Simulation summary

We ran r2SCAN+rVV10 on the etch step Cl2(g) → Cl (held as an anion, near the surface but with no covalent bond to it) + Cl (on a further Si and a further Si), with the surface's Si-Si parted (the first reaction of Cl2 near the Si-Si back bond of (*Si)SiCl3; once the site has reacted with 2 Cl2; Ge in place of one of the site's Si neighbours) on Cl-terminated Si(100)-(2×1), one Cl per dimer atom (1.18 nm² cell) (remark: not checked against measurements; includes the strain of a crowded layer) and found that its adsorption energy before reaction (negative if bound) is -0.19 eV and its reaction energy (from the separated reactants to the product) is 0.42 eV. When the gas-phase reaction Rh(OAc)3 → Rh(OAc)2 + OAc is calculated with r2SCAN-D4//PBE0-D3(BJ) (remark: not checked against measurements; the program warned about an electronic state), the bond dissociation enthalpy at 298 K is 301.3 kJ/mol. When the gas-phase dissociative ionization e⁻ + SiCpCl3 → SiCl3⁺ + Cp + 2 e⁻ is calculated with PBE0-D3(BJ)//ωB97X-D3(BJ) (remark: not checked against measurements), the thermochemical threshold energy at 0 K is 11.01 eV. When an O atom (bonded to 2 Ga and 1 Zn at 1.85 to 1.99 Å) in amorphous Ga-Zn oxide (Ga:Zn = 5:1) (defect-free, quenched sample 1) is calculated with LAK on r2SCAN geometries (remark: such values missed their lab check; a learned potential made the glass), the quadrupole coupling C_Q of ¹⁷O is 2.77 MHz. We ran rev-vdW-DF2//r2SCAN+rVV10 on the reaction MoCl5 → MoCl4* + Cl* at a full inhibitor layer of butanethiol (bound by BuSH → C4H9S* + ½ H2; 5.6 per nm²), less one molecule per cell, on bare TiN(100) slab (1.78 nm² cell) (remark: not checked against measurements; other bonds change too; the inhibitors move aside, over an unknown barrier; the reference layer relaxed to a lower form; the top may be a constrained point on the way into the layer) and found that its transition-state energy (relative to the separated reactants) is 0.52 eV and its shift of the transition-state energy by the inhibitor (inhibited less uninhibited surface, each at its best site) is 5.35 eV. We ran r2SCAN + SOC + Boltzmann transport with a constant mean free path on Sn4P3 (space group R-3m) (r2SCAN structure) (remark: the same calculation in r2SCAN missed its lab check; the mean Hall coefficient's sign depends on the scattering that is assumed) and found that its ordinary weak-field Hall coefficient at 295 K (negative if electron-like) (field along a) is 1.95 ×10⁻¹⁰ m³/C, its ordinary weak-field Hall coefficient at 295 K (negative if electron-like) (field along c) is 3.51 ×10⁻¹⁰ m³/C and its ordinary weak-field Hall coefficient at 295 K (negative if electron-like) (averaged over directions) is 2.47 ×10⁻¹⁰ m³/C. We ran r2SCAN-D4//ωB97X-D3(BJ) on the gas-phase dissociation PEt3 → PEt2 + C2H5 (remark: not checked against measurements) and found that its bond dissociation energy at 0 K is 2.67 eV. We ran RPBE//rev-vdW-DF2 on the elementary step cyclo[CH(O)CH2CH2CHCHCH2CH2CH]* → cyclo[CCH2CH2CH(O)CHCH2CH2CH]* + H* on the Ru(0001) surface and found that its activation barrier from the adsorbed reactant is 0.20 eV. When the product complex of the gas-phase protolysis Mo(CH2CHCH2)Cp(CO)2 + HCl → MoCpCl(CO)2 + CH3CHCH2 (singlet) is calculated with r2SCAN-D4//ωB97X-D3(BJ) (remark: not checked against measurements), the enthalpy at 298 K relative to the separated reactants is -73.4 kJ/mol. When the A step (close-packed, with a square microfacet) on the (111) surface of Ir (space group Fm-3m) (unreconstructed, one layer high, from the vicinal (112) surface with terraces 6.3 Å wide) is calculated with RPBE on rescaled PBEsol geometries (remark: the same calculation in r2SCAN+rVV10 missed its lab check), the step formation energy per period is 609 meV and the step formation energy per length is 221.5 meV/Å. We ran HSE06-D3(BJ)//r2SCAN+rVV10 with a ωB97M-V cluster correction on the etch step (*O)SiF3 + NH3(g) → *OH + SiF3(NH2)(g) (NH3 breaking the last Si-O back bond; once the site has reacted with 2 HF) on α-cristobalite SiO2(101) surface with 4.9 single silanols/nm² (1.63 nm² cell) (remark: not checked against measurements) and found that its adsorption energy before reaction (negative if bound) is -0.88 eV, its reaction energy (from the separated reactants to the separated products) is 0.67 eV, its reaction energy (from the separated reactants to the adsorbed products, before desorption) is -0.03 eV and its desorption energy of the gaseous product is 0.70 eV. When rock salt Al0.75Sc0.25N with P on 8.33% of the anion sites (stress-free, one quasi-random Al36Sc12P4N44 cell) is calculated with DFT-PBEsol (remark: the same calculation in r2SCAN+rVV10 missed its lab check), the energy relative to the wurtzite phase is 202.8 meV per formula unit. When an isolated pair of neutral Sc and Cu atoms (lowest electronic state found, relative to the separate atoms) is calculated with scalar-relativistic LDA (remark: not checked against measurements), the interaction energy (1.8 Å apart) is -0.743 eV, the interaction energy (2 Å apart) is -1.950 eV and the interaction energy (2.2 Å apart) is -2.402 eV. We ran DFT (LDA) on wurtzite AlN with 2.08% Hf on the cation sublattice and 2.08% C on the anion sublattice (stress-free, one quasi-random Al47HfCN47 cell) (remark: the same calculation in r2SCAN+rVV10 missed its lab check) and found that its optical permittivity perpendicular to c is 4.58 and its optical permittivity along c is 4.85. We ran harmonic transition-state theory on optB88-vdW//rev-vdW-DF2 on the surface reaction SiI3N(C(CH3)(NCH(CH3)2))(CH(CH3)2)(ads) → iPr-amd(ads) + SiI3(ads) on the Co/Si termination of CoSi(100) (iPr-amd: N,N'-diisopropylacetamidinate) (remark: the same calculation in rev-vdW-DF2 missed its lab check on barriers; an adsorbate has partly split; a lower, chelated state may have been missed; only an estimate, as no saddle converged) and found that its log10 of the forward rate constant in s⁻¹ (200 °C) is -5.9, its log10 of the forward rate constant in s⁻¹ (300 °C) is -2.6 and its log10 of the forward rate constant in s⁻¹ (400 °C) is -0.2. When Ir on Si's site paired with one Si vacancy in IrSi (space group Pnma) is calculated with DFT-r2SCAN (remark: this method missed its lab check on diffusion in compounds; the perfect crystal would probably distort at 0 K; a lower path may exist; the crystal distorts easily, so it may depend on the cell; may not be converged with the cell's size), the activation energy of diffusion, formation plus migration (along a, stoichiometric crystal at 300 °C) is 4.93 eV and the activation energy of diffusion, formation plus migration (along c, stoichiometric crystal at 300 °C) is 4.93 eV.